formula, system, theory, "vacuum potential energy step change from the unmodified surface, relative to the deep-slab potential [eV]"
"initially bare monoclinic WO3(001), after replacing 1.8 O per nm² by S", 1.08 nm² cell, r²SCAN+rVV10, -0.43